W7Cr (space group C2/m) / GFN1-xTB (tight binding) / shear modulus (VRH average): 132.8 GPa / isotropic Young's modulus in the Voigt–Reuss–Hill (VRH) scheme: 344.1 GPa / Poisson's ratio (Voigt–Reuss–Hill average): 0.295 / polycrystalline longitudinal elastic wave velocity vl: 5.209 km s⁻¹ / S-wave velocity of the polycrystalline material: 2.807 km s⁻¹ / Debye temperature from elastic constants: 366.6 K
Zn2SnGeO6 (space group R3), biaxial ε∥ = +1%, (0001) plane / rigid-ion Morse (force field) / energy relative to the unstrained structure: 2.486 meV atom⁻¹ / mean in-plane stress (negative in compression): 3.847 GPa